Simulation summary

α-FeMoO4, substitutional Bi impurity at the Fe site (Bi_Fe) (site 1 of 2), site fraction 1/4 by r2SCAN meta-GGA (remark: doubtful: the average over energy may be far from the value at the Fermi level itself, and can even change the other way) -> density of states N(E) averaged over approximately EF ± 0.4 eV 0.290 states/eV per atom, spin polarisation in the vicinity of the Fermi level -81.98 %
Mg2 Pd9 W1 [P4/mmm], substitutional Sn impurity at the Mg site (Sn_Mg), site fraction 1/8 by r²SCAN+SOC (remark: doubtful: it includes the strain energy of another functional's geometry) -> energy of substitution -0.19 eV
Co1 Ga1 Ru1 Ta1(110) surface [F-43m], t_film = 4.3 Å by HISS (remark: doubtful: it includes the strain energy of another functional's geometry) -> surface energy σ 2.54 J m⁻²
ordered YSc2.5Al0.5N4 [C2/m], substitutional C impurity at the N site (C_N) (next to 4 Sc and 2 Y), site fraction 1/16 by r²SCAN+D3(BJ) -> total spin magnetic moment of the cell 1 Bohr magnetons, largest single-site spin moment (m_max) 0.486 Bohr magnetons
In2 N4 Sc1 Y1(010) surface [P2_1/m], t_film = 5.0 Å by r2SCAN meta-GGA -> surface energy σ 2.13 J m⁻²
Al1 Sb1 [P4_2/mnm] by r²SCAN+D4 -> computed largest spacing between adjacent energy levels near the Fermi level 1.105 eV, computed gap between the highest occupied and lowest unoccupied levels 1.105 eV [lab value: Al1 Sb1 (F-43m): band gap 1.6 eV (300 K)]
Co1 Cu1 Ge2 Hf2(11-20) surface [P3m1], t_film = 6.1 Å by GGA-PBEsol -> work function φ 4.37 eV
Mg25 Sn2 Te27 [R3m], far configuration by DFT-LDA (remark: doubtful: it includes the strain energy of another functional's geometry) -> binding energy Eb of the defect pair (negative for attraction) -0.048 eV
Pd3 S2 Sn2 [I2_13], neutral interstitial Sn (Sn_i), 28-atom host supercell, chemical potentials taken from the elemental phases by WC (remark: doubtful: it includes the strain energy of another functional's geometry) -> defect formation energy 1.37 eV
Cu1 Hf1 In1 Se3 [Cmcm], substitutional Cd impurity at the In site (Cd_In), site fraction 1/6 by r²SCAN+rVV10 (remark: doubtful: it includes the strain energy of another functional's geometry) -> energy of substitution 0.71 eV
Fe1 Ni5 [Cmmm] by MEAM (force field) -> min. optical phonon freq. at Γ (imag. as negative) 170.3 cm^-1
Pt2 S4 Te2 V1 [C2/m] by r²SCAN+D3(BJ) (remark: doubtful) -> density of states N(E) averaged over approximately EF ± 0.2 eV 0.293 states/eV per atom, spin polarisation in the vicinity of the Fermi level 61.49 %
Ni1 S2 Te1 [R-3m] by MACE-MPA-0 (machine-learned potential) -> GH 10.00 GPa, E_Hill 28.53 GPa, stiffness matrix element C11 99.89 GPa, stiffness matrix element C12 70.16 GPa, stiffness matrix element C13 34.05 GPa, stiffness matrix element C33 107.9 GPa
Mg5SSe4 [Immm], P substituting for S, 1 in 7 by HLE16 -> total spin magnetic moment of the cell 0.976 Bohr magnetons, largest single-site spin moment (m_max) 0.359 Bohr magnetons
Ag1 Al2 V1 [P4/mmm], neutral Ag-on-vanadium antisite (Ag_V), 32-atom supercell by HSE06 hybrid DFT -> density of states N(E) averaged over approximately EF ± 0.4 eV 0.278 states/eV per atom
modified spinel Mg2SiO4, substitutional B impurity at the Si site (B_Si), site fraction 1/4 by WC (remark: doubtful: it includes the strain energy of another functional's geometry) -> energy of substitution 4.13 eV